According to r²SCAN, lanthanum platinum zinc germanide (La2Pt4ZnGe3) [P-4m2, #115] has an unscreened plasma frequency of 3.88 eV, a square root of the mean-square Fermi velocity of 4.79 ×10⁵ m/s, a ρλ of 16.7 ×10⁻¹⁶ Ω m², a min. plasma freq. of 2.30 eV, a maximum plasma frequency of 4.47 eV and a product of bulk resistivity and mean free path (ρ_0λ) along the optimal axis of 12.7 ×10⁻¹⁶ Ω m².
At the r2SCAN shifted to the HSE06 gap + spin-orbit coupling level, Bi2Se3 (bismuth(III) selenide) [C2/m, #12] shows a RI at 589 nm (vibration direction 42° from a) of 3.03, a b-axis refractive index at 589 nm of 4.73 and a refractive index at 589 nm at 46° to the c axis of 4.89.
According to r²SCAN, LaFeGa2 intermetallic [Cmcm, #63] has an unscreened plasma frequency of 2.51 eV, a square root of the mean-square Fermi velocity of 3.12 ×10⁵ m/s, a ρλ of 26.7 ×10⁻¹⁶ Ω m², a min. plasma freq. of 1.16 eV, a maximum plasma frequency of 3.12 eV and a product of bulk resistivity and mean free path (ρ_0λ) along the optimal axis of 18.2 ×10⁻¹⁶ Ω m².
According to r²SCAN, As16Ca11Si9 [P1, #1] has a cell volume per atom of 23.6 Å^3/atom.
At the r2SCAN+U level, cesium lanthanum neptunium oxide (Cs4LaNp3O12) [I4/mmm, #139] shows a 5p orbital population per Cs atom (occupied states) of 5.9, a Cs 5p-band center vs. VBM (occupied states) of -6.75 eV, a 5d orbital population per La atom (occupied states) of 1.1, a La 5d-band center vs. VBM (occupied states) of -3.46 eV, a 4f orbital population per La atom (occupied states) of 0.2 and a La 4f-band center vs. VBM (occupied states) of -2.28 eV.
At the r²SCAN level, Nb2C (niobium subcarbide) [Pbcn, #60] shows a Nb 4d projected DOS at the Fermi level (states/eV per Nb atom) of 0.50 and a C 2p projected DOS at the Fermi level (states/eV per C atom) of 0.063.
At the r²SCAN level, La2NiAu2 intermetallic [C2/m, #12] shows a cell volume per atom of 24.2 Å^3/atom.
According to r2SCAN+rVV10 shifted to the HSE06 gap, S3SbSc [P21/m, #11] has a calculated energy difference ΔE (absorption onset minus band gap) of 0.72 eV, an energy at which direct absorption first reaches 10 per micrometre of 2.68 eV, a coefficient of direct absorption for 589 nm light of 1.6 per μm and an ideal solar conversion efficiency of a 0.5 micron thick PV cell without phonon-assisted absorption of 13.9 %.
At the r2SCAN+rVV10 level, AsLa6Te5 [C2/m, #12] shows a Bader partial charge averaged over La sites of 1.52 e, a Bader partial charge averaged over As sites of -1.92 e and a Bader partial charge averaged over Te sites of -1.44 e.
At the r2SCAN+U level, magnesium vanadium fluoride (MgVF6) [P-1, #2] shows a B/G ratio of 0.68, a longitudinal sound velocity of 4.60 km/s, a transverse wave speed c_T of 3.25 km/s, a Debye-averaged speed of sound of 3.52 km/s, a Debye temperature θ_D of 452 K and a κ_min of 1.1 W/(m K).
At the r²SCAN level, LuAc2SbO7 [Imma] shows a m_e* (DOS) of 0.42 m_0, an effective conduction band density of states (300 K) of 6.9e+18 cm^-3, an energy separation between the two lowest conduction bands of 1.85 eV, a hole mass of 1.5 m_0, a valence-band density-of-states effective mass of 2.2 m_0 and a N_v at 300 K of 8.3e+19 cm^-3.
According to HSE, cesium thallium manganese chloride (Cs2Tl2MnCl6) [C2/m, #12] has a calculated minimum direct band gap of 4.16 eV and a calculated energy gap including spin-orbit interaction of 3.94 eV.
According to r²SCAN, La3YPt8 [R3m] has an absorption cross section per particle volume (C_abs/V) for a small sphere immersed in water, 400 to 700 nm of 13 μm²/μm³ and an absorption cross section per particle volume (C_abs/V) for a small sphere immersed in water, 700 to 1350 nm of 4.2 μm²/μm³.
At the r²SCAN level, barium lanthanum copper sulfide (BaLaCuS3) [Pnma, #62] shows a m_e* (DOS) of 0.70 m_0, an effective conduction band density of states (300 K) of 1.5e+19 cm^-3, an energy separation between the two lowest conduction bands of 0.13 eV, a hole mass of 2.5 m_0, a valence-band density-of-states effective mass of 2.4 m_0 and a N_v at 300 K of 9.1e+19 cm^-3.
At the r²SCAN level, Sc3Ni4Zn intermetallic [R-3m, #166] shows a CIE L* of 71, a color coordinate a* of 4, a b* value of 3 and a chroma in the CIE L*a*b* colour space of 5.
At the HSE level, copper titanium sulfide (Cu3TiS4) [I-42m, #121] shows a maximum absolute local magnetic moment on Cu (atomic-sphere integration) of 0.23 μB.
According to r2SCAN+rVV10 shifted to the HSE06 gap, francium rubidium tantalum telluride (Fr2RbTaTe4) [I-42m, #121] has an ordinary index n_o at 589 nm (E ⊥ c) of 2.71 and a refractive index along the c axis at 589 nm of 2.59.
According to r²SCAN, Bi2OF4 [C2/c] has a Bader partial charge averaged over Bi sites of 2.18 e, a Bader partial charge averaged over O sites of -1.23 e and a Bader partial charge averaged over F sites of -0.78 e.
At the r2SCAN+rVV10 level, lead scandium indium bromide (PbScInBr6) [P312, #149] shows a m_e* (DOS) of 11 m_0, an effective conduction band density of states (300 K) of 9.6e+20 cm^-3, an energy separation between the two lowest conduction bands of 0.00 eV, a hole mass of 1.8 m_0, a valence-band density-of-states effective mass of 3.1 m_0 and a N_v at 300 K of 1.3e+20 cm^-3.
At the HSE level, I2O8RbV [P-1, #2] shows a calculated minimum direct band gap of 4.28 eV, a calculated energy gap including spin-orbit interaction of 4.23 eV and a calculated smallest direct gap including spin–orbit coupling (SOC) of 4.27 eV.
At the r2SCAN+rVV10 level, potassium thallium indium bromide (K2Tl3InBr6) [C2/m, #12] shows an average atomic basin volume of potassium from Bader analysis of 21.7 Å^3, an average atomic basin volume of thallium from Bader analysis of 33.2 Å^3, an average atomic basin volume of indium from Bader analysis of 31.8 Å^3 and an average atomic basin volume of bromine from Bader analysis of 41.9 Å^3.
According to r²SCAN, lanthanum manganese aluminum germanide (LaMnAlGe2) [I-4m2, #119] has a minimum aluminum–germanium bond distance d_min of 2.58 angstrom, a minimum manganese–germanium bond distance d_min of 2.58 angstrom and a minimum lanthanum–germanium bond distance d_min of 3.23 angstrom.
At the r²SCAN level, CmCd3P3 [P63/mmc, #194] shows a calculated energy gap including spin-orbit interaction of 0.75 eV.
According to r²SCAN, Ba2Cu2US5 [C2/m] has a b-axis hole mass m_h,b of 0.81 m_0 and a m_h at 2° to [100] of 6.6 m_0.